Simulation summary

compound, case, theory, remark, result
α-cristobalite SiO2(101) with a surface NH2 density of 4.9 nm⁻², "reaction N-H* + InMe3 → N-InMe2* + CH4 (first ligand exchange), 1.63 nm² supercell", r2SCAN+rVV10, "not checked against measurements; the surface is metastable, as it has a lower form", "E_ads before reaction (negative = bound) -1.15 eV; reaction energy from separated reactants to separated products -1.25 eV; energy of the separated products relative to the separated reactants for the best site identified -1.42 eV; net energy change for adsorption plus surface reaction, starting from separated reactants and excluding product desorption -1.47 eV; desorption energy E_des of the gaseous product 0.22 eV"
"2×1-reconstructed Si(001), otherwise H-terminated", "reaction Si4H10(g) → Si2H5* + Si2H5* (dissociative adsorption) at the two atoms of one dimer (bare Si and bare Si), 2.36 nm² surface cell", rev-vdW-DF2//r2SCAN+rVV10, not checked against measurements, "reactant adsorption energy (negative if bound) -0.75 eV; reaction energy with the separated reactants as the zero of energy, to the product -2.66 eV"
F/Si0.5Ge0.5(100)-(2×1) at a coverage of one F on each dimer atom, "etch step (*Si)2SiF2 + HF(g) → (*Si)SiF3 + *SiH (HF breaking the Si-Si back bond; once the site has reacted with 1 F2), reacting Si initially bonded to two F (1.59, 1.59 Å) and two Si (2.33, 2.34 Å), breaking the 2.34 Å bond, cell area 1.22 nm²", HSE06-D3(BJ)//r2SCAN+rVV10 with a CCSD(T) cluster correction, not checked against measurements; one random arrangement of the alloy, E_ads of the reactant (negative if bound) -0.38 eV; product energy minus the sum of the isolated reactant energies -1.25 eV